DFT results

Ag3Hg (Pm-3m, no. 221) by DFT (PBE) -> average DOS within approximately ±0.2 eV of the Fermi level 0.255 states/eV per atom, mean Fermi velocity ⟨vF⟩ 13.27 10⁵ m/s
Cd3MgZn2O6 (P31m, no. 157), uniaxially strained by +1% along [11-20] by PBE0@PBE -> theoretical minimum vertical band gap 2.468 eV